Calculated properties

r2SCAN+rVV10 run on one Nb atom on free-standing pristine monolayer 1H-WSe2 (remark: this method missed its lab check) finished: energy at the penetration transition state, referenced to the free atom = -0.84 eV, transition-state energy for passing through the sheet, relative to bulk Nb = 5.92 eV